Q: What does r2SCAN+rVV10 give for the reaction Si-O + H2 → Si-H + H-O of one molecule with one Si-O bond in non-crystalline La$_{2}$Si$_{2}$O$_{7}$ (at one 1.59 Å bond picked for a low transition state, with the attacked Si bonded to 4 O, and the leaving O to 1 Si and 2 La at angles of 94° and 114° to the bond, at the transition state) (remark: a learned potential made the glass; other bonds change too; the attacked bond doesn't fully break)?
A: The Bader charge of the attacked Si is 3.22 e, the Bader charge of the leaving O is -1.50 e, the Bader charge of the molecule's attacking H is -0.63 e and the Bader charge of the transferred H is 0.64 e.

Task: estimate the r2SCAN on rescaled PBEsol geometries result for a self-supporting film (orientation (10$\bar{1}$0), thickness 1.7 nm) of hexagonal Co (P6$_{3}$/mmc, no. 194) (16-atomic-layer slab, Co-terminated on both sides with an unrelaxed first interlayer spacing of 0.71 Å).
Answer: density of states at the Fermi level 0.812 states/(eV atom)

Task: estimate the PBE0-D3(BJ)//ωB97X-D3(BJ) result for the gas-phase dissociative electron attachment e⁻ + As(NEtMe)2(OH) → As(NEtMe)2 + OH⁻ (remark: not checked against measurements).
Answer: thermochemical threshold energy at 0 K 1.95 eV

Q: What does HSE06 ΔSCF on r2SCAN geometries give for a defect pair of a Hf dopant on a Si site and a Li interstitial in α-quartz SiO$_{2}$ (P3$_{2}$21, no. 154) (charge +1, atom: Hf with 4 O at 1.90 to 1.97 Å, part of the defect) (remark: such values missed their lab check, which had only other elements; the frozen core may make Hf's shifts 10 to 20% too large)?
A: The core-level Hf 4f binding-energy shift (relative to Hf on Si's site at charge 0) is 1.32 eV.

Task: estimate the HSE06 hybrid DFT result for a silicon dangling bond back-bonded to three N atoms with an O atom added, near the interface of Si$_{3}$N$_{4}$ on the polar faces of GaN (1.0 Å inside the a-Si$_{3}$N$_{4}$ layer, measured from interface 2 with the N-face (000$\bar{1}$) of GaN) (remark: one site in one model; the passivant also bonds to other atoms; its rebonding leaves an atom further out short of a bond).
Answer: net spin moment (charge state +1) 0.00 μB, length of the O atom's shortest bond, to Si (charge state +1) 1.687 Å and intrinsic atomic orbital (IAO) charge of the O atom (charge state +1) -0.89 e

Q: What does rev-vdW-DF2 give for a 2-atom W cluster on bare Si$_{0.5}$Ge$_{0.5}$(100), with buckled dimers (p(2×2)) (minimum-energy geometry found, adsorbate–surface reaction allowed) (remark: the same calculation in r2SCAN+rVV10 missed its lab check; may include a change of the surface itself; it reacts with the surface, and a lower structure may well be missing)?
A: The binding energy per atom against isolated adatoms (positive if bound) is 0.76 eV.

Task: estimate the HISS result for Cl_i defect in amorphous In-Ga-Zn oxide, cation ratio In:Ga:Zn = 2:1:1 (electron chemical potential at the CBM, ½Cl$_{2}$ as the reservoir) (remark: a learned potential made the glass; not checked against measurements).
Answer: standard deviation over sites of the formation energy (charge -1) 0.50 eV

Q: What does HSE06 hybrid DFT give for a Co dopant on a Si site in sinoite (Si$_{2}$N$_{2}$O) (charge 0, spin 5/2, about C1 symmetry, nucleus: Si with 1 O at 1.62 Å and 3 N at 1.71 to 1.73 Å, 3.06 Å from the atom with the most spin)?
A: The net spin on the atom (in its Voronoi cell) is 0.016 electrons, the net s spin on the atom (in its PAW sphere) is 0.001 electrons, the net p spin on the atom (in its PAW sphere) is 0.003 electrons and the net d spin on the atom (in its PAW sphere) is 0.007 electrons.

Q: What does r2SCAN meta-GGA give for the recoil ejection of MoCl from the surface of monolayer of MoS$_{2}$ with S replaced by Cl at 2.9 per nm² (kick along the outward surface normal applied to MoCl as a unit, bridging ligands included, 4 Mo-S, 1 Mo-Cl and 2 Cl-Mo surface bonds, Mo 1.90 Å beneath the topmost atom, 1.40 nm² supercell, T = 0 K)?
A: The mean length of its Mo-S bonds to the surface (before the kick) is 2.38 Å, the length of its Mo-Cl bond to the surface (before the kick) is 2.63 Å, the mean length of its Cl-Mo bonds to the surface (before the kick) is 2.54 Å, the Mo-Cl bond length within the group (before the kick) is 2.60 Å, the total Bader charge of the group (before the kick) is 0.57 e and the Bader charge of the kicked Mo (before the kick) is 1.08 e.

Q: What does HSE06 hybrid DFT give for a near-interface O vacancy complexed with 2 F atoms at Si$_{4}$O$_{5}$N$_{2}$/Si(001) (a-Si$_{4}$O$_{5}$N$_{2}$ side of interface 1, d = 0.6 Å) (remark: one site in one model; its depth differs with its charge)?
A: The net spin moment (charge state 0) is 0.00 μB.

Task: estimate the r2SCAN meta-GGA result for W on Si's site near the interface of SiO2 on Si(001) (model 3) (a-SiO$_{2}$ side, 1.4 Å from interface 2, site with 4 O nearest neighbors) (remark: one site in one model; one charge is only metastable; the same calculation in HSE06 missed its lab check).
Answer: transition level above valence band of Si (+1/0) -0.05 eV

Q: What does HSE06-D3(BJ)//r2SCAN+rVV10 give for the reaction H2Se(g) → SeH* + H* (dissociative adsorption; SeH goes to the Si adatom and H to the Si rest atom) at an adatom and the nearest rest atom (bare Si and bare Si) on clean silicon (111) surface with a 2×2 array of adatoms (1.54 nm² surface cell) (remark: not checked against measurements)?
A: The reaction energy (from the separated reactants to the product) is -2.56 eV.